## indium monosulfide, two-dimensional crystal
optB88-vdW results
lowest zone-centre optic mode frequency (negative when imaginary): 40.81 cm-1

## MnCrEu₂Sb₄ (Imm2)
DFT-r2SCAN results
remark: doubtful
magnetic moment: 0.06 μB/atom

## AlGaInSb₃ (Imm2), +1% biaxial strain parallel to (100)
PET-OMat-S (machine-learned potential) results
lowest zone-centre optic mode frequency (negative when imaginary): 43.79 cm-1

## TiHfGeSi₃ (C2)
revPBE results
density of states within about 0.2 eV of the Fermi energy: 0.349 states/eV per atom

## HgPbTe₂ (R-3m), 1 GPa
DFT-PBEsol results
density of states within about 0.2 eV of the Fermi energy: 0.351 states/eV per atom
Fermi-surface average of v_F: 7.311 10⁵ m/s

## PbCa₃F₈ (P4/mmm), +5.4% shear deformation between [110] and [001]
HSE06@PBE results
calculated E_gap: 6.05 eV

## zirconium diselenide (P-3m1), lattice parameters set to PtSe₂ values
PBE+D3(BJ) results
density of states within about 0.2 eV of the Fermi energy: 0.195 states/eV per atom
Fermi-surface average of v_F: 4.170 10⁵ m/s

## ordered Zr₀.₅Ti₀.₅Ge (Amm2)
PET-MAD-S 1.6 (machine-learned potential) results
lowest zone-centre optic mode frequency (negative when imaginary): 60.43 cm-1